Within r²SCAN, the (101) surface of Ba2WO5 (Pnma) is found to have a surface energy γ of 0.51 J/m2.